Computed values

With r2SCAN meta-GGA, we obtain for HfRuB4 (Cmmm) an electric field gradient V_zz at Hf of 4.48 ×10²¹ V/m², an electric field gradient asymmetry η at the hafnium nucleus of 0.67, a magnitude of C_Q(Hf) of 365 MHz, a highest NQR transition frequency for Hf of 74.5 MHz, an electric field gradient V_zz at Ru of 0.88 ×10²¹ V/m² and an electric field gradient asymmetry η at the ruthenium nucleus of 0.61.
With HSE06 hybrid DFT, we obtain for Te3Se4 (C2/m) a theoretical band gap of 0.00 eV.
Calculations on MgNi6As4 (P-6m2) with r2SCAN meta-GGA yield a color coordinate L* of 73, an a* coordinate in CIELAB color space of 3, a CIELAB b* (+ yellow, − blue) of 2 and a colour coordinate C* (CIELAB) of 4.
Calculations on RbInHfF6 (P-31c) with HSE06 hybrid DFT yield a theoretical band gap of 3.27 eV.
Calculations on AuSc3N2 (P63/mmc) with r2SCAN meta-GGA yield a magnetisation μ_0M of 0.077 T and a spin polarization ratio at the Fermi level of -20 %.
Calculations on Cs2SiTeSeS (C2/m) with r2SCAN+rVV10 yield an occupied Te 5p band center relative to the valence band maximum of -0.96 eV, an occupation n_4p per Se atom of 4.9, an occupied Se 4p band center relative to the valence band maximum of -1.55 eV, an occupation n_3p per S atom of 4.7 and an occupied S 3p band center relative to the valence band maximum of -3.26 eV.
Calculations on Cs2CoCrS4 (Fddd) with r2SCAN+rVV10 yield an electric field gradient V_zz at Cs of -2.22 ×10²¹ V/m², an electric field gradient asymmetry η at the cesium nucleus of 0.75, a magnitude of C_Q(Cs) of 0.184 MHz, a highest NQR transition frequency for Cs of 0.037 MHz, an electric field gradient V_zz at Co of 7.08 ×10²¹ V/m² and an electric field gradient asymmetry η at the cobalt nucleus of 0.79.
With r2SCAN meta-GGA, we obtain for Y2In5Sn (Pbam) a mean net atomic charge of Y from Bader analysis of 1.48 e, a mean net atomic charge of In from Bader analysis of -0.44 e and a mean net atomic charge of Sn from Bader analysis of -0.77 e.
Calculations on Ba4RhSn (C2/c) with r2SCAN meta-GGA yield a formation enthalpy of -0.44 eV per atom.
Calculations on Sr3Gd4O9 (R3) with r2SCAN meta-GGA yield an electron eff. mass (ab plane) of 0.67 m_0 and a conduction-band effective mass along c of 0.63 m_0.
With r2SCAN meta-GGA, we obtain for LaCoSb2 (I4/mmm) a formation enthalpy of -0.72 eV per atom.
Calculations on CsPbFe2Br8 (Cm) with r2SCAN+U+rVV10 yield a cell volume per atom of 36.1 Å^3/atom.